amorphous InGaZnO4 of low density (5.24 g/cm³), O atom (bonded to 1 Ga and 2 Zn; 2.71 Å from the defect) at interstitial H (charge -1; as H on metal; nearest metals In at 1.8 Å, Zn at 2.0 Å, Zn at 2.4 Å, Zn at 2.5 Å and In at 3.2 Å) | DFT (r2SCAN) (remark: not checked against measurements; a learned potential made the glass; usually not the lowest form at this charge; without the cell's charged background, about 0.2 eV higher per unit of positive charge; with the core hole its sign may differ) | initial-state chemical shift of the O 1s binding energy from its mean in the defect-free film: -0.13 eV | O 1s BE shift (initial state only, same atom, defective minus pristine): -0.11 eV